We ran RPBE on a regular near-interface Hf-O bond for (100)-oriented orthorhombic Hf₀.₅Zr₀.₅O₂ on amorphous SiO₂ (0.2 Å into the orthorhombic Hf0.5Zr0.5O2 from interface 1, total charge 0, reaction: among the atoms of Hf-O + HF, a step that breaks Zr-O, Hf-O, Hf-O, Hf-O, Si-O and F-H and forms Zr-O, Hf-O, Hf-O, Si-F and O-H) (remark: one path at one site in one model; an end point may not be fully relaxed; the path dips below its end; not checked against measurements) and found that its EFS relative to neutral site + HF(g) is -0.42 eV.